Computed values

cristobalite-like GeSe2 (I-42d), potassium substituting for germanium (K_Ge)
functional: DD-RSH-CAM
remark: this charge state isn't settled
distance from the K atom to its nearest neighbour, Se (charge +3): 3.13 Å
displacement of the K atom from the lattice site (charge +3): 2.29 Å
distance from the K atom to its nearest neighbour, Se (charge +2): 3.09 Å
displacement of the K atom from the lattice site (charge +2): 2.29 Å
distance from the K atom to its nearest neighbour, Se (charge +1): 3.09 Å
displacement of the K atom from the lattice site (charge +1): 2.57 Å